Formula, System, Method, Remark, Result
Si(001)-(2×1):H, "reaction H* + H* → H2(g) (recombinative desorption; both atoms leave one Si atom) with both atoms from the first of two neighbouring top atoms that aren't dimerised (SiH-H and SiH-H), surface cell area 2.36 nm²", r2SCAN+rVV10, this method missed its lab check on barriers, energy barrier 1.96 eV; barrier for the back reaction of the adsorbed products 0.03 eV
"(OH + H)/AlN(10-10) (1 OH per top Al site, 1 H per top N site)", "etch step *Al + *OH + HF(g) → *Al-F + H2O(g) (HF turning OH into H2O), 0.93 nm² supercell", RPBE//r2SCAN+rVV10, "not checked against measurements; the surface is metastable, as it has a lower form", "energy barrier from the adsorbed reactants to the transition state 0.51 eV; E_TS (relative to separated reactants) 0.09 eV; transition-state energy relative to the adsorbed products 0.30 eV; overall energy barrier (largest increase from any state to a subsequent one, including desorption) 0.51 eV"